Calculated properties

According to r2SCAN, chalcopyrite AISe (-4.5% uniaxial strain along [110], other dimensions held) has an energy relative to the unstrained structure of 13.55 meV per atom and a uniaxial stress σ (positive in tension) of -3.467 GPa.